Within r2SCAN+rVV10, the P42/nmc polymorph of HfO2 with an overall cation-site La occupancy of 12.5%, a compensating O-site vacancy fraction of 3.12% and the dopants ordered to fill contiguous cation planes one at a time, perpendicular to the polar polymorph's c axis (fully relaxed Hf28La4O62 supercell) (remark: the tetragonal cell is distorted, and is tetragonal only on average) is found to have a mean Bader charge of La of 2.16 e, a mean Bader charge of Hf of 2.73 e and a mean Bader charge of O of -1.37 e.
lanthanum-doped ZrO2 in the polar Pca2_1 phase, La on 6.25% of cation sites with compensating V_O on 1.56% of O sites (coherent with the (111) plane of the polar phase at +2% biaxial strain, in its own most stable orientation, one SQS supercell (Zr30La2O63)) was studied in r2SCAN+rVV10, where its mean Bader charge of La equals 2.15 e, its mean Bader charge of Zr equals 2.69 e and its mean Bader charge of O equals -1.35 e.
Within r2SCAN+rVV10, polar orthorhombic (Pca21) ZrO2 with La on 3.12% of the cation sites and Cl on 1.56% of the anion sites (stress-free, one quasi-random Zr31LaO63Cl cell) is found to have a mean Bader charge of La of 2.15 e.
Within r2SCAN+rVV10, vacancy-compensated La-doped Hf0.5Zr0.5O2 in the antipolar Pbca structure, 12.5% La on cation sites, 3.12% V_O on O sites (coherent with the (001) plane of the polar phase at 0% biaxial strain, in its own most stable orientation, one SQS supercell (Hf14Zr14La4O62)) is found to have a mean Bader charge of La of 2.15 e, a mean Bader charge of Hf of 2.72 e, a mean Bader charge of Zr of 2.67 e and a mean Bader charge of O of -1.36 e.
Within r2SCAN+rVV10, P42/nmc tetragonal ZrO2:(La,Cl), La on 6.25% of cation sites, Cl on 3.12% of anion sites (cell and ions relaxed to zero stress, single Zr30La2O62Cl2 SQS cell) (remark: the tetragonal cell is distorted, and is tetragonal only on average) is found to have a mean Bader charge of La of 2.17 e, a mean Bader charge of Zr of 2.68 e, a mean Bader charge of Cl of -0.71 e and a mean Bader charge of O of -1.34 e.